DFT results

We ran r²SCAN+rVV10 on Fe2Ga2S5 (space group P-3m1) (uniaxially strained by +2.4% along [11-20], zero transverse strain) (remark: not the ground state) and found that its lowest optical phonon at the zone centre (negative if imaginary) is -581.4 cm⁻¹.

When MgAg2Al2 (space group C2/m) (biaxially strained by +1.2% in the (001) plane) is calculated with DFT-r2SCAN, the lowest optical phonon at the zone centre (negative if imaginary) is 67.82 cm⁻¹.

We ran PET-MAD-S 1.6 (machine-learned potential) on La2AgIn3 (space group P3m1) and found that its lowest optical phonon at the zone centre (negative if imaginary) is 76.80 cm⁻¹.

We ran DFT-PBEsol on Zr2VC3 (space group P4/mmm) and found that its lowest optical phonon at the zone centre (negative if imaginary) is 93.92 cm⁻¹.

We ran GFN1-xTB (tight binding) on CoSi (space group Pnma) (-0.5% uniaxial strain along [010]) (remark: doubtful: it relaxed to a cell whose proportions differ from the given one's by over 8%) and found that its lowest optical phonon at the zone centre (negative if imaginary) is 119.7 cm⁻¹.

We ran DFT-PBEsol on ordered Sn0.125Si0.875 (space group R3m) and found that its lowest optical phonon at the zone centre (negative if imaginary) is 58.48 cm⁻¹, its mean lattice thermal conductivity at 300 K is 36.26 W/(m K), its lattice thermal conductivity across the c axis at 300 K is 47.44 W/(m K) and its mean lattice thermal conductivity at 300 K with a single isotope of each element is 39.47 W/(m K).

When CaBi2S3O (space group Cm) is calculated with DFT-PBEsol, the lowest optical phonon at the zone centre (negative if imaginary) is 30.76 cm⁻¹.

We ran SevenNet-l3i5 (machine-learned potential) on Zr2TiSn (space group P4/mmm) and found that its lowest optical phonon at the zone centre (negative if imaginary) is 111.4 cm⁻¹.

When Sc2S3 (space group C2/m) is calculated with PET-OMat-S (machine-learned potential), the lowest optical phonon at the zone centre (negative if imaginary) is 117.1 cm⁻¹.

When PbO2 (space group I4_1/amd) (biaxially strained by -1.5% in the (100) plane) is calculated with PET-MAD-S 1.6 (machine-learned potential), the lowest optical phonon at the zone centre (negative if imaginary) is 91.29 cm⁻¹.

We ran DFT-r2SCAN on Ti6O (space group P-31m) (+2% biaxial strain parallel to (11-20), zero out-of-plane strain) and found that its lowest optical phonon at the zone centre (negative if imaginary) is 147.6 cm⁻¹.

When Ba4Li3AgAs4 (space group Imm2) is calculated with DFT-PBEsol, the lowest optical phonon at the zone centre (negative if imaginary) is 64.00 cm⁻¹.